crystal & symmetry & method & result \\
\hline
CuFeBr2Cl2 & P1 & r2SCAN+U+rVV10 shifted to the HSE06 gap & theoretical blueshift of the absorption onset from the bandgap 0.05 eV; optical absorption edge at 10 μm⁻¹ (direct transitions only) 2.20 eV; direct optical absorption coefficient α at λ = 589 nm 0.00 per μm; η_max of an ideal 0.5 μm thick solar cell (direct transitions only) 18.2 % \\
Cu2Ni3Se8 & C2/m & DFT-r2SCAN & Re(ε) at 633 nm -5.3; imaginary relative permittivity (2nk) at 633 nm 20 \\
GaTi4S8 & F-43m & DFT-r2SCAN & Ga 4s electron count per atom (filled states) 1.0; DOS-weighted average of E − EF over occupied Ga 4s states -9.02 eV; Ga 4p electron count per atom (filled states) 1.6; Ti 3d electron count per atom (filled states) 2.7; DOS-weighted average of E − EF over occupied Ti 3d states -3.15 eV; S 3p electron count per atom (filled states) 4.6 \\
Ta4Nb2Sn3C3 & C2/c & DFT-r2SCAN & bulk resistivity times mean free path along the axis where the product is largest 23.7 ×10⁻¹⁶ Ω m² \\
K2NaSbF6 & P21/c & DFT-r2SCAN & electron effective mass along a direction 19° from [100] 1.3 m0; electron m* at 19° relative to the a–b plane normal 1.6 m0; electron mass parallel to the b-axis 1.6 m0 \\
Mg7Ga5Sn & Imm2 & DFT-r2SCAN & ħω_p (intraband, unscreened) 5.45 eV; smallest eigenvalue of the unscreened plasma frequency tensor 4.24 eV; lowest-energy plasmon 12.75 eV; plasmonic FOM (−Re ε/Im ε) at 633 nm 1.6; solar absorptivity of the opaque material 16 %; luminous transmittance T_lum for a 10 nm thin film 15 % \\
MnTi4S8 & C2/m & DFT-r2SCAN & magnetic moment per atom 0.25 Bohr magnetons per atom \\
Ba2NpF8 & C2/m & r2SCAN+U & atomic volume 15.6 A^3/atom \\